Compound; Case; Method; Partial charge on Au from IAO population analysis [e]; IAO charge on the Br ligand [e]; net charge on the water ligand from IAO population analysis [e]; IAO charge on the most positive H [e]
aqueous [AuBr(H2O)]; linear, singlet; ωB97M-V/SMD//B3LYP-D4 with no outer waters; 0.44; -0.60; 0.16; 0.449